rhombohedral AgNi8In3 (R3m), (10-10) in-plane biaxial strain of +1.5%, no out-of-plane cell relaxation; DFT-PBEsol; DOS near E_F (about ±0.4 eV): 1.140 states/eV per atom; total energy per atom referenced to zero strain: 6.025 meV atom⁻¹; mean biaxial stress (tension positive): 4.824 GPa
orthorhombic Au3AgIn3Sb2 (C222_1); DFT (LDA); DOS near E_F (about ±0.4 eV): 0.358 states/eV per atom
tetragonal VMnFeGa (P4_2/mmc); DFT-PBEsol; DOS near E_F (about ±0.4 eV): 0.616 states/eV per atom; near-E_F spin polarization: -54.30 %; maximum atom-resolved spin moment: 1.084 μ_B; energy relative to the F-43m ordering: -13.95 meV atom⁻¹
CoRu5Sn6 (C2/m), +1.2% biaxial strain in the (001) plane; DFT-r2SCAN; DOS near E_F (about ±0.4 eV): 0.638 states/eV per atom; near-E_F spin polarization: -34.89 %; maximum atom-resolved spin moment: 1.927 μ_B
Zr2WTi2C5 (R-3m), at 16 GPa; vdW-DF3-opt1; DOS near E_F (about ±0.4 eV): 0.254 states/eV per atom
MnGe (P6/mmm), no spin; DFT-PBEsol; DOS near E_F (about ±0.4 eV): 1.480 states/eV per atom; energy difference ΔE with respect to the ferromagnetically initialised state: 177.1 meV per Mn atom
trigonal La6Co2Pd (P-31m), P-31m ordered phase, 67% dissimilar pairs; DFT-PBEsol; DOS near E_F (about ±0.4 eV): 1.096 states/eV per atom
monoclinic Ga3PAs2 (C2/m), C2/m ordered phase, 50% dissimilar pairs; DFT-HSE06; DOS near E_F (about ±0.4 eV): 0.378 states/eV per atom
In5Al3N4Sb4 (R3m); PBEsol+D3(BJ); DOS near E_F (about ±0.4 eV): 0.323 states/eV per atom
triclinic TaMo4Se10 (P1), under an applied pressure of 3 GPa; HSE06+D3(BJ); DOS near E_F (about ±0.4 eV): 0.233 states/eV per atom
orthorhombic CoCu4Al7 (Cmm2); DFT-PBEsol; DOS near E_F (about ±0.4 eV): 0.407 states/eV per atom
tetragonal MnNiZn6 (I4/mmm), under an applied pressure of 3 GPa; DFT-r2SCAN; DOS near E_F (about ±0.4 eV): 0.328 states/eV per atom; maximum atom-resolved spin moment: 3.304 μ_B